Computed values

Ag2VNbO6 [Fm-3m]; HSE06; calculated lowest direct band-gap energy E_dir: 1.418 eV